Compound; Space group; Theory; Result
Sc3Cu2Au; P4/mmm; r²SCAN; "avg. Bader vol. (Sc) 11.4 Å³; avg. Bader vol. (Cu) 22.5 Å³; avg. Bader vol. (Au) 27.4 Å³"
silver magnesium tin selenide Ag2MgSnSe4; No. 121; r2SCAN+rVV10; "avg. Bader vol. (Ag) 23.7 Å³; avg. Bader vol. (Mg) 7.1 Å³; avg. Bader vol. (Sn) 21.6 Å³; avg. Bader vol. (Se) 34.9 Å³"
Ag3PS4; No. 218; r²SCAN; "avg. Bader vol. (Ag) 21.0 Å³; avg. Bader vol. (P) 10.5 Å³; avg. Bader vol. (S) 23.2 Å³"
TiCo6Zn5 intermetallic; No. 10; r²SCAN; "avg. Bader vol. (Ti) 9.4 Å³; avg. Bader vol. (Co) 12.8 Å³; avg. Bader vol. (Zn) 12.0 Å³"
Y5In2Ga intermetallic; No. 55; r²SCAN; "avg. Bader vol. (Y) 19.8 Å³; avg. Bader vol. (In) 41.8 Å³; avg. Bader vol. (Ga) 38.1 Å³"
Zr2La2O5Se2; No. 139; r²SCAN; "avg. Bader vol. (La) 18.8 Å³; avg. Bader vol. (Zr) 11.2 Å³; avg. Bader vol. (O) 16.7 Å³; avg. Bader vol. (Se) 29.1 Å³"
lead manganese sulfide Pb5MnS6; No. 12; r2SCAN+rVV10; "avg. Bader vol. (Pb) 24.2 Å³; avg. Bader vol. (Mn) 12.7 Å³; avg. Bader vol. (S) 27.1 Å³"
sodium copper hafnium selenide NaCuHfSe3; No. 62; r²SCAN; "avg. Bader vol. (Na) 9.9 Å³; avg. Bader vol. (Cu) 13.4 Å³; avg. Bader vol. (Hf) 13.2 Å³; avg. Bader vol. (Se) 32.3 Å³"
TlNb(AsO4)2; P-3m1; r²SCAN; "avg. Bader vol. (Tl) 30.8 Å³; avg. Bader vol. (Nb) 8.8 Å³; avg. Bader vol. (As) 8.1 Å³; avg. Bader vol. (O) 17.0 Å³"
Gd2GeO5; Pnma; r²SCAN; "avg. Bader vol. (Gd) 14.5 Å³; avg. Bader vol. (Ge) 7.4 Å³; avg. Bader vol. (O) 14.5 Å³"
NiAl intermetallic; No. 12; r²SCAN; "avg. Bader vol. (Ni) 18.5 Å³; avg. Bader vol. (Al) 6.7 Å³"
TiAu intermetallic; No. 123; r²SCAN; "avg. Bader vol. (Ti) 11.0 Å³; avg. Bader vol. (Au) 22.9 Å³"